First-principles data

When the jump of one solute Pt atom into a neighboring Cu vacancy in Cu (Fm-3m) (2.53 Å jump with fractional vector 0, 0.5, 0.5) is calculated with PBEsol (remark: not checked against measurements), the energy barrier Eb is 1.14 eV.
When the jump of one solute Cr atom into a neighboring Rh vacancy in Rh (Fm-3m) (2.69 Å jump with fractional vector 0, 0.5, 0.5) is calculated with r2SCAN (remark: not checked against measurements), the energy barrier Eb is 1.25 eV.
When the jump of one solute Ir atom into a neighboring Al vacancy in Al (Fm-3m) (2.83 Å jump with fractional vector 0, 0.5, 0.5) is calculated with r2SCAN (remark: not checked against measurements), the energy barrier Eb is 1.66 eV.
When the jump of one solute Al atom into a neighboring Nb vacancy in Nb (Im-3m) (2.86 Å jump with fractional vector 0.5, 0.5, 0.5) is calculated with r2SCAN (remark: not checked against measurements), the energy barrier Eb is 0.91 eV.
We ran r2SCAN on the jump of one solute Ni atom into a neighboring Au vacancy in Au (Fm-3m) (2.92 Å jump with fractional vector 0, 0.5, 0.5) (remark: not checked against measurements; sensitive to the k-points; not relaxed in its magnetic state) and found that its energy barrier Eb is 0.50 eV.
When the jump of one host Ti atom into a neighboring Ti vacancy in Al2Ti intermetallic (Cmmm) (3.99 Å jump with fractional vector 0, 0, 1, with the a axis shorter than b) is calculated with RPBE (remark: not checked against measurements), the energy barrier Eb is 5.10 eV.
We ran r2SCAN on the jump of one host Al atom into a neighboring Al vacancy in Pt2Al3 intermetallic (P-3m1) (3.04 Å jump with fractional vector 0.33, 0.67, -0.35, from the 1a Al site to the 2d Al site) (remark: not checked against measurements) and found that its energy barrier Eb is 0.86 eV and its reverse barrier height Eb(reverse) is 1.29 eV.
We ran PBEsol on the jump of one solute Hf atom into a neighboring Ru vacancy in Ru (P6_3/mmc) (2.64 Å jump with fractional vector 0.33, 0.67, 0.5) (remark: not checked against measurements) and found that its energy barrier Eb is 0.61 eV.